When triclinic Ir4Sb3AsTe4 in P1, No. 1 is calculated with DFT-HSE06, the energy of mixing ΔE_mix (reference states: IrAsTe and IrSbTe, both in space group Pca21) is 18.95 meV per atom. When Ir2SbAsTe2 in P21 is calculated with DFT (LDA) (remark: doubtful: it includes the strain energy of another functional's geometry), the energy of mixing ΔE_mix (reference states: IrAsTe and IrSbTe, both in space group Pca21) is 22.79 meV per atom.